bare (110)-oriented molybdenum surface, surface Mo atom (bonded to 10 Mo, and to Cl and Ti of the adsorbate; 0.1 Å above the adsorbate-free surface's top heavy atom; one of 2 alike) beside the adsorbed product of the step TiCl2* → TiCl* + Cl* (earlier: TiCl4 dissociates at its bond to Cl, then the fragment gives Cl to the face), coverage 0.89 × 10¹⁴ cm⁻²
functional: PBEsol ΔSCF on r2SCAN+rVV10 geometries
remark: its lab check passed, but had no case like this; the product may have lower forms
core-level Mo 3d5/2 binding energy (from the Fermi level, calibrated to one measured line): 227.77 eV
core-level Mo 3d5/2 binding-energy shift (relative to the substrate's own line): -0.13 eV